DFT results

With r2SCAN with HSE06 band edges, we obtain for Mo vacancy in Ba2MgMoO6 (Fm-3m) an unpaired-spin count for q = -2 of 0.00, an unpaired-spin count for q = -5 of 1 and an unpaired-spin count for q = -6 of 0.00.
With r2SCAN with HSE06 band edges, we obtain for substitutional Ni on the vanadium site (Ni_V) in BaV8O21 (barium vanadium oxide) (P-1, No. 2) (Wyck. 2i, x/a = 0.46, y/b = 0.18, z/c = 0.08) (remark: further charges may be stable) a (1-/2-) double acceptor level above the valence band of 1.72 eV and a (1-/2-) double acceptor level below the conduction band of 0.69 eV.